{"compound": "MgNi2Cu3", "space_group": "R-3m", "system": "(0001) surface, 18.8 Å film", "method": "DFT-HSE06", "remark": "doubtful", "near-Fermi-level density of states (DOS, window half-width ≈ 0.2 eV) [states/eV per atom]": 0.449}
{"compound": "BaMgAuZn", "space_group": "R3m", "method": "DFT-HSE06", "near-Fermi-level density of states (DOS, window half-width ≈ 0.2 eV) [states/eV per atom]": 0.431, "Fermi-surface average of vF [10⁵ m/s]": 7.217}
{"compound": "Nb4AgSnC2", "space_group": "P-6m2", "system": "(11-20) surface, 7.9 Å film", "method": "DFT-HSE06", "near-Fermi-level density of states (DOS, window half-width ≈ 0.2 eV) [states/eV per atom]": 0.401}
{"compound": "Hf3MnIr2", "space_group": "P4/mmm, no. 123", "system": "(110)-oriented surface, film 4.6 angstroms in thickness", "method": "DFT-r2SCAN", "remark": "doubtful", "near-Fermi-level density of states (DOS, window half-width ≈ 0.2 eV) [states/eV per atom]": 0.879, "near-EF spin polarization [%]": -16.82}
{"compound": "LuLaO2", "space_group": "R-3m, no. 166", "system": "(11-20)-oriented surface, film 8.4 angstroms in thickness", "method": "SG4", "near-Fermi-level density of states (DOS, window half-width ≈ 0.2 eV) [states/eV per atom]": 0.530}
{"compound": "ordered Mg0.25Zn0.75Rh", "space_group": "R-3m, no. 166", "method": "N12", "near-Fermi-level density of states (DOS, window half-width ≈ 0.2 eV) [states/eV per atom]": 0.698}
{"compound": "Rh2AgSn2", "system": "(100)-oriented film, thickness ≈ 11 Å, indices referred to the ordered cell, Ir substituted for the outermost Rh", "method": "DFT (LDA)", "near-Fermi-level density of states (DOS, window half-width ≈ 0.2 eV) [states/eV per atom]": 0.561}
{"compound": "MgScHfFe", "space_group": "P4mm, no. 99", "system": "(110)-oriented surface, film 4.3 angstroms in thickness", "method": "r2SCAN+rVV10", "near-Fermi-level density of states (DOS, window half-width ≈ 0.2 eV) [states/eV per atom]": 0.898}
{"compound": "Au4Cu4Ge", "space_group": "I4/mmm, no. 139", "system": "(001)-oriented surface, film 3.8 angstroms in thickness", "method": "DFT-r2SCAN", "remark": "doubtful", "near-Fermi-level density of states (DOS, window half-width ≈ 0.2 eV) [states/eV per atom]": 0.441}
{"compound": "Hf6PtTe2", "space_group": "P-62m", "system": "(10-10) surface, 13.2 Å film", "method": "rMS-RPBEl", "near-Fermi-level density of states (DOS, window half-width ≈ 0.2 eV) [states/eV per atom]": 0.857}
{"compound": "MnAl3", "space_group": "P42/mnm, no. 136", "system": "(100)-oriented surface, film 6.2 angstroms in thickness", "method": "r2SCAN+rVV10", "near-Fermi-level density of states (DOS, window half-width ≈ 0.2 eV) [states/eV per atom]": 0.444, "near-EF spin polarization [%]": 15.71, "maximum site-projected spin moment [μB]": 4.051}
{"compound": "Hf5In", "space_group": "P-62m, no. 189", "system": "(10-10)-oriented surface, film 9.4 angstroms in thickness", "method": "DFT-HSE06", "near-Fermi-level density of states (DOS, window half-width ≈ 0.2 eV) [states/eV per atom]": 0.719}